Computed values

[r²SCAN] C (Fd-3m), interstitial Na, charge -1: distance from Na to C (the 2 nearest C) = 1.74 Å, stretching force constant between Na and C (the 2 nearest C) = 27.7 eV/Å², distance from Na to C (the 3rd to 4th nearest C) = 1.82 Å, stretching force constant between Na and C (the 3rd to 4th nearest C) = 20.2 eV/Å², distance from Na to C (the 5th nearest C) = 1.85 Å, stretching force constant between Na and C (the 5th nearest C) = 21.8 eV/Å²